Simulation summary

A neutral Se vacancy in a sheet of Mo2SSeTe2 (36-atom cell, from the pure elements) was studied in DFT-LDA (remark: doubtful: it includes the strain energy of another functional's geometry), where its energy of formation equals 3.07 eV.